DFT results

compound	system	method	remark	bond length O-S [Å]	height above the adsorbate-free surface's top heavy atom [Å]
α-cristobalite SiO2(101) slab with single (Q3) silanols at a coverage of 4.9 nm⁻²	O atom (in CH3O3S; bonded to S) of the adsorbed product of the step OH* + MeSO3H → O3SMe* + H2O, surface coverage 0.61 nm⁻²	r2SCAN+rVV10	the product may have lower forms	1.42	2.2